Computed values

AgBSe2 (I-42d) by r2SCAN meta-GGA => electronic permittivity by r2SCAN 8.13
hexagonal scandium oxysulfide (Sc2O2S) (P63/mmc) by r2SCAN meta-GGA => electronic permittivity by r2SCAN 5.81
monoclinic calcium gallate (CaGa2O4) (C2) by r2SCAN meta-GGA => electronic permittivity by r2SCAN 3.23
tetragonal Cd2SnGeP4 (I-4) by r2SCAN meta-GGA => electronic permittivity by r2SCAN 10.65
orthorhombic Ca2GaSbS5 (Pnma) by r2SCAN meta-GGA => electronic permittivity by r2SCAN 6.52
chalcopyrite BeGeP2 by r2SCAN meta-GGA => electronic permittivity by r2SCAN 9.57
orthorhombic MgSiAsP (I212121) by r2SCAN meta-GGA => electronic permittivity by r2SCAN 8.19
monoclinic RbNaPbO3 (P21/m) by r2SCAN meta-GGA => electronic permittivity by r2SCAN 3.76